Simulation summary

[r2SCAN] O6 Ru1 Sr2 Ta1(1 1 2) surface (space group No. 14): surface energy = 1.43 J/m^2
[PBEsol] Be1 Li18 P3 Zn5(10-11) surface (space group No. 157): surface energy = 0.80 J/m^2